Formula; Case; Method; Remark; Result
interstitial H near the orthorhombic HfO2(100)/amorphous Al2O3 interface; 0.2 Å into the amorphous Al2O3 from interface 1, bonded to 1 O at charge +1, bonded to 2 Al at charge -1; HSE06; "one site in one model; a metastable level; the H stays a proton, with its electrons on the stack's own atoms; its depth differs with its charge; this method missed its lab check; includes rebonding"; "vertical trap level above E_V of orthorhombic HfO2 for charge -1 to 0 0.41 eV; ionic relaxation energy in charge state 0 after a vertical transition from charge state -1 2.22 eV; offset ΔQ of the potential energy minima in the configuration coordinate diagram, 0/-1 9.0 amu^½ Å"
interstitial H near the interface of orthorhombic HfO2(100) on amorphous SiO2; 0.7 Å into the amorphous SiO2 from interface 1, bonded to 1 O at charge +1, bonded to 1 Si at charge -1; HSE06; "one site in one model; a metastable level; this method missed its lab check"; "vertical trap level above E_V of orthorhombic HfO2 for charge 0 to -1 2.79 eV; ionic relaxation energy in charge state -1 after a vertical transition from charge state 0 1.84 eV; offset ΔQ of the potential energy minima in the configuration coordinate diagram, 0/-1 4.1 amu^½ Å"